Simulation summary

| formula | space group | system | method | magnetic moment [μB/atom] |
|---|---|---|---|---|
| Co3Sc2Si | P6_3/mmc | (10-10) facet, 8.6 Å film | HISS | 0.6 |
| CoNi2Zn | I4/mmm | (100) facet, 7.1 Å film | SOGGA | 0.6 |